Calculated properties

At the HSE06 level, Al2GaIn3Sb6 (space group Pm) shows a calculated band gap of 0.8 eV.